Simulation summary

formula, symmetry, method, remark, result
BeB2S4, I-4, DFT-HSE06, -, calculated smallest direct gap 3.31 eV
Cu3Ga2VO6, C2/m, r2SCAN+U, -, calculated smallest direct gap 1.54 eV
aluminum iridium selenide (AlIrSe3), R-3, DFT-HSE06, -, calculated smallest direct gap 1.91 eV
Li3Nb3MoRu4Ge4, R3m, DFT-HSE06, -, calculated smallest direct gap 0.66 eV; energy relative to competing phases 11 meV/atom
Mg3Zn3Mn2Mo7ON14, P3m1, DFT-HSE06, -, calculated smallest direct gap 1.79 eV
Cs3Rb5(SH)4I4, R3m, DFT-HSE06, -, calculated smallest direct gap 4.60 eV; calculated fundamental gap including spin–orbit effects 4.44 eV
K2PrSbS4, P21, DFT-HSE06, 4f levels left out, calculated smallest direct gap 2.42 eV; calculated fundamental gap including spin–orbit effects 1.80 eV
Ga4SnSb2Te, I-42m, DFT-HSE06, -, calculated smallest direct gap 0.79 eV
lithium tin telluride (Li2Sn2Te3), R-3m, DFT-HSE06, -, calculated smallest direct gap 1.01 eV
cadmium indium tantalum nitride (Cd2InTaN4), I-4, DFT-HSE06, -, calculated smallest direct gap 2.81 eV; calculated fundamental gap including spin–orbit effects 1.95 eV; mass density 7.82 g/cm3; energy relative to competing phases 185 meV/atom
cesium thallium gallium antimonide (Cs6TlGaSb4), P2_1/m, DFT-r2SCAN, -, calculated smallest direct gap 0.89 eV
Li7V2O6F3, C2/m, r2SCAN+U, -, calculated smallest direct gap 1.54 eV